DFT results

Q: What does HSE06 on r2SCAN geometries give for a Ga atom (bonded to 4 O; 3.12 Å from the defect) at an O vacancy (charge +2; the missing O was bonded to 2 In and 1 Zn; nearest metals In at 2.0 Å, In at 2.1 Å, Zn at 2.3 Å, Ga at 3.1 Å and Zn at 3.2 Å) in low-density amorphous InGaZnO$_4$ (5.24 g/cm³) (remark: such values missed their lab check; a learned potential made the glass; includes a lasting rearrangement of the glass)?
A: The C_Q(⁷¹Ga) is 28.3 MHz.

Task: estimate the LAK on r2SCAN geometries result for a Ga atom (neighbours O at 1.88, 1.91, 1.94, 1.95 and 1.96 Å; nearest metal Ga at 2.83 Å; 2.47 Å from the defect) at interstitial H (charge +1; as a hydroxyl; nearest metals Ga at 2.4 Å, Ga at 2.5 Å, Ga at 3.0 Å, Ga at 3.3 Å and Ga at 3.4 Å) in amorphous Ga$_2$O$_3$ (remark: such values missed their lab check; a learned potential made the glass).
Answer: C_Q(⁷¹Ga) 16.8 MHz and EFG asymmetry parameter η 0.49